Simulation summary

monoclinic TiGe6NbMoF24 in C2/c was studied in r2SCAN+U+rVV10, where its average volume per atom equals 15 Å^3/atom.

Within r2SCAN, orthorhombic WMoSe4 in Cmc21 is found to have an average volume per atom of 24 Å^3/atom.

rhombohedral CsScHf3N5 in R3m (no spin) was studied in r2SCAN+rVV10, where its average volume per atom equals 14 Å^3/atom.

monoclinic barium pyroborate in P21/c was studied in r2SCAN, where its average volume per atom equals 16 Å^3/atom.

orthorhombic Cs4NbAlSb4 in I222 was studied in r2SCAN+rVV10, where its average volume per atom equals 43 Å^3/atom.

Within r2SCAN+rVV10, tetragonal Zn5Ga10Se12S8 in I-42m is found to have an average volume per atom of 22 Å^3/atom.

Within r2SCAN, tetragonal Hg8Ir8O27 in P-4m2 is found to have an average volume per atom of 12 Å^3/atom.

monoclinic CsV3O6 in P21/m was studied in r2SCAN, where its average volume per atom equals 16 Å^3/atom.

Within HSEsol, half-Heusler ScPtSb in F-43m is found to have an average volume per atom of 21 Å^3/atom.

Within r2SCAN, triclinic Cs2LuYSi2S8 in P1 is found to have an average volume per atom of 27 Å^3/atom.

Within r2SCAN, Ag3CdO4 in P-43n is found to have an average volume per atom of 13 Å^3/atom.

hexagonal CaHf12PbGe4C6 in P-6 was studied in r2SCAN, where its average volume per atom equals 17 Å^3/atom.

Within r2SCAN+rVV10, monoclinic Hf3Ge7TcSiF32 in Pm is found to have an average volume per atom of 15 Å^3/atom.

Within r2SCAN, monoclinic Ba4Ge3O10 in C2 is found to have an average volume per atom of 17 Å^3/atom.

monoclinic Hf2TaO5N in P21/c was studied in r2SCAN, where its average volume per atom equals 11 Å^3/atom.

Within r2SCAN, orthorhombic indium arsenate in Cmcm is found to have an average volume per atom of 13 Å^3/atom.